Within DFT-r2SCAN, LaAg2Al4 in Cmmm, No. 65 is found to have a states at the Fermi level of 0.44 per eV per atom.

Within r2SCAN+rVV10, CaZnPI in R-3m is found to have an electron mass (in the ab plane) of 0.14 m_e.

Within r2SCAN + spin-orbit coupling, BaLa2O4 in C2/c, No. 15 is found to have a r2SCAN gap with the coupling of 3.77 eV.

Ac2ZnCoO6 in R-3, No. 148 was studied in DFT-HSE06, where its sizes of the largest moments within atomic spheres (Co) equals 1.06 μB.

Within DFT-r2SCAN, Mn4NiIrAl2 in P-4m2, No. 115 is found to have a wavelength (dip in reflectance) of 540 nm and a reflectance (dip in reflectance) of 44 %.

Within DFT-r2SCAN, VZn2Ga in P4/mmm is found to have a bulk modulus of 111 GPa.

MoPt2Ag in P4/mmm, No. 123 was studied in DFT-r2SCAN, where its mean Bader basin volume (Mo) equals 12.4 Å³, its mean Bader basin volume (Pt) equals 17.5 Å³ and its mean Bader basin volume (Ag) equals 15.2 Å³.

Within DFT-r2SCAN, MoCoIr2 in Cmcm, No. 63 is found to have a sizes of spin moments (with spin-orbit coupling, Co) of 1.59 μB.

Within DFT-r2SCAN, VMnGa2 in P4/mmm, No. 123 is found to have a largest spin moment within a sphere of 3.37 μB.

LiZnGaF6 in P4_2nm, No. 102 was studied in DFT-r2SCAN, where its quadrupole coupling size (Zn) equals 4.99 MHz, its highest NQR line (Zn) equals 1.50 MHz, its field gradient Vzz (Ga) equals -1.60 ×10²¹ V/m², its field gradient's asymmetry (Ga) equals 0.90, its quadrupole coupling size (Ga) equals 6.62 MHz and its highest NQR line (Ga) equals 3.73 MHz.

Within DFT-HSE06, La3ScO6 in Cmc2_1, No. 36 is found to have a theoretical band gap of 5.42 eV.

Y2AuGe in P21/m was studied in DFT-r2SCAN, where its absorption of a small sphere in water (400 to 700 nm) equals 19 μm²/μm³ and its absorption of a small sphere in water (700 to 1350 nm) equals 6.9 μm²/μm³.

Ba2Co4Si5 in Cmcm, No. 63 was studied in DFT-r2SCAN, where its energy above hull equals 79 meV/atom, its cohesive energy equals 4.60 eV/atom and its density equals 5.91 g/cm³.

Sr2Cu3AuAs4 in P-4m2 was studied in DFT-r2SCAN, where its wavelength (dip in reflectance) equals 600 nm and its reflectance (dip in reflectance) equals 33 %.

Pb2CrUO6 in C2/m was studied in r2SCAN+U, where its distance to the next valence band of its spin equals 0.06 eV.

Within DFT-r2SCAN, Mg2PdAl3 in R-3m, No. 166 is found to have an interband ε2 (3 eV) of 12 and an interband ε2 (5 eV) of 5.1.

BaBi(CO3)2 in C2/c, No. 15 was studied in DFT-r2SCAN, where its width of hyperbolic range equals 2.16 eV and its mean interband ε2 from 800 to 2500 nm equals 0.01.

Within DFT-r2SCAN, Zr3Au2Al in P4/mmm, No. 123 is found to have an interband ε2 (0.5 eV) of 67, an interband ε2 (0.75 eV) of 39, an interband ε2 (1 eV) of 33, an interband ε2 (1.25 eV) of 29, an interband ε2 (1.5 eV) of 22 and an interband ε2 (2 eV) of 17.

Within r2SCAN+rVV10, Rb3AgPu2S6 in C2/m, No. 12 is found to have a distance to the next valence band of its spin of 0.00 eV.

Within DFT-r2SCAN, K2BrClF8 in Immm, No. 71 is found to have a theoretical least direct gap of 3.60 eV.

KSr2AtO6 in R-3, No. 148 was studied in DFT-r2SCAN, where its electrons per atom (filled shells, K 3p) equals 6.0, its band centre from the valence band top (filled shells, K 3p) equals -11.04 eV, its electrons per atom (filled shells, At 6p) equals 1.5, its band centre from the valence band top (filled shells, At 6p) equals -4.82 eV, its electrons per atom (filled shells, O 2p) equals 5.1 and its band centre from the valence band top (filled shells, O 2p) equals -1.47 eV.

Sr4O3F2 in C2/m, No. 12 was studied in DFT-r2SCAN, where its mean Bader charge (Sr) equals 1.58 e, its mean Bader charge (O) equals -1.52 e and its mean Bader charge (F) equals -0.87 e.

RbMg(NH)(NH2) in Pnma, No. 62 was studied in r2SCAN+rVV10, where its mean Bader basin volume (Rb) equals 25.9 Å³, its mean Bader basin volume (Mg) equals 5.6 Å³, its mean Bader basin volume (N) equals 20.9 Å³ and its mean Bader basin volume (H) equals 4.3 Å³.

Rb2LiBaBr5 in Cmc2_1, No. 36 was studied in r2SCAN+rVV10, where its mean Bader basin volume (Rb) equals 28.4 Å³, its mean Bader basin volume (Li) equals 4.0 Å³, its mean Bader basin volume (Ba) equals 28.5 Å³ and its mean Bader basin volume (Br) equals 44.6 Å³.

Within r2SCAN+rVV10, MgAl2Te2Se2 in C2, No. 5 is found to have a distance to the next valence band of 0.23 eV.

Sr2SnSe3 in C2/c, No. 15 was studied in r2SCAN+rVV10, where its nearest neighbours (Sn–Se) equals 2.79 Å and its nearest neighbours (Sr–Se) equals 3.10 Å.

Within DFT-r2SCAN, La3GaSn6 in Cmmm is found to have an interband ε2 (3 eV) of 14 and an interband ε2 (5 eV) of 8.5.

NaCuF3 in P21/c was studied in DFT-r2SCAN (remark: elastically unstable), where its elastic constant (C46) equals -6.8 GPa.

BaCa3Ir in P6_3/mmc, No. 194 was studied in DFT-r2SCAN, where its theoretical band gap equals 0.00 eV.

SmRhSn in P-62m, No. 189 was studied in DFT-r2SCAN, where its interband ε2 (3 eV) equals 15 and its interband ε2 (5 eV) equals 8.8.

Within DFT-r2SCAN, TiNiPtZn in I-4m2, No. 119 is found to have a nearest neighbours (Ni–Zn) of 2.65 Å, a nearest neighbours (Ti–Ni) of 2.65 Å and a nearest neighbours (Ti–Pt) of 2.65 Å.

La4Ir3Ga16 in P4/mmm, No. 123 was studied in DFT-r2SCAN, where its absorption of a small sphere in water (400 to 700 nm) equals 12 μm²/μm³ and its absorption of a small sphere in water (700 to 1350 nm) equals 3.0 μm²/μm³.